monoclinic HfO2 (P21/c), F on O's site next to Y on Hf's site, in its lowest form at each charge by HSE06 (remark: the supercell may bias an open shell's anisotropy; not checked against measurements) → transition level above the valence band top at a hydrostatic volume change of -1.5% (0/-1) 5.698 eV, transition level above the valence band top at a hydrostatic volume change of +1.5% (0/-1) 5.609 eV, transition level above the valence band top at -2% biaxial strain in the (001) plane (0/-1) 5.750 eV, transition level above the valence band top at +2% biaxial strain in the (001) plane (0/-1) 5.556 eV, transition level above the valence band top at -1% strain under uniaxial stress along [100] (0/-1) 5.705 eV, transition level above the valence band top at +1% strain under uniaxial stress along [100] (0/-1) 5.584 eV